According to SevenNet-0 (machine-learned potential), BrClH$_4$Li$_2$O$_2$ in P2$_1$/m has an average volume per atom of 12.3 Å3/atom.

According to r2SCAN, Hg4STe3 in I-42m has a lattice parameter a of 6.432 Å and a lattice constant c of 12.77 Å.

According to PBE, iron incorporated on the cobalt sublattice (site 4 of 4) in ordered CoGe$_{0.125}$Si$_{0.875}$ in R3 (1 in every 16 substituted) (remark: doubtful: it includes the strain energy of another functional's geometry) has a ΔE$_{sub}$ of 0.32 eV.

According to HSE06@PBE, the (10-10) surface of wurtzite CdSe in P63mc (7.4 Å film) has an ionization energy of 6.21 eV. In the lab, CdSe (P63mc) shows an ionisation energy of 6.65 eV.

According to PBE, a neutral silicon monovacancy (site 5 of 5) in C$_5$GeSi$_5$Sn in Cm (cell size N$_{atoms}$ = 36) has a near-Fermi-level density of states (DOS, window half-width ≈ 0.4 eV) of 0.033 states/eV per atom.

According to PBE, a two-dimensional crystal of Hf$_4$S$_3$SeTe$_4$ has a ΔH$_f$ of -1.16 eV atom⁻¹.

According to SevenNet-0 (machine-learned potential), the fluorite-type cobalt disilicide(110) surface in Fm$\bar{3}$m (9.4 Å thick) has a specific surface energy of 0.99 J/m².

At the PBE level, a two-dimensional crystal of Mo$_3$S$_4$Se$_2$ (remark: doubtful) shows an ionization energy of 5.46 eV.